[B3LYP-D4/C-PCM with no outer waters] monocation [Ba(C₂HO₄)(H₂O)₇]⁺ in water solution, tricapped trigonal prismatic, singlet, ligand bound by 2 carboxyl O, protonated at carboxyl O; ligand, in any protonation state: oxalate: shortest Ba–O(carboxyl) bond length = 2.778 Å, maximum Ba–O(carboxyl) bond distance = 2.881 Å, r_min(Ba–O_water) = 2.816 Å, maximum Ba–O distance to coordinated water = 2.903 Å